Computed values

Q: What does PBE0-D3(BJ) on r2SCAN+rVV10 geometries give for one Ne atom in glassy Ta2O5 (remark: not checked against measurements; a learned potential made the glass)?
A: The ΔE_sol (free gas → lowest-energy site, negative if exothermic, median over 5 cells) is 0.02 eV.